Simulation summary

Zr4NbGa3 (space group I4/mcm) by r2SCAN meta-GGA → largest spin moment within a sphere 0.33 μB
NbNi₃Pt₄ (space group I4/mmm) by r2SCAN meta-GGA → largest spin moment within a sphere 0.83 μB
FePd6Bi (space group P4/mmm) by r2SCAN meta-GGA → largest spin moment within a sphere 3.66 μB
MnH₂P₃O₁₀·2H₂O (space group P2/c) by r2SCAN+U+rVV10 → largest spin moment within a sphere 3.35 μB, mean spin splitting in the top 1 eV of filled states 0.006 eV, mean spin splitting in the bottom 1 eV of empty states 0.00 eV, best other order less best altermagnet 0.0 meV per magnetic atom
YbUPo₄ (space group Imm2) by r2SCAN+rVV10 → largest spin moment within a sphere 2.26 μB
NiSnTeO₆ (space group P3̄1c) by r2SCAN+U → largest spin moment within a sphere 1.76 μB, mean spin splitting in the top 1 eV of filled states 0.016 eV, mean spin splitting in the bottom 1 eV of empty states 0.009 eV, best other order less best altermagnet 1.7 meV per magnetic atom
BaCu2Ge2O7 (space group Pnma) by r2SCAN+U → largest spin moment within a sphere 0.68 μB, mean spin splitting in the top 1 eV of filled states 0.004 eV, mean spin splitting in the bottom 1 eV of empty states 0.002 eV, best other order less best altermagnet 0.2 meV per magnetic atom
D019 MoCo₃ by r2SCAN meta-GGA → largest spin moment within a sphere 1.27 μB, best other order less best altermagnet -64 meV per magnetic atom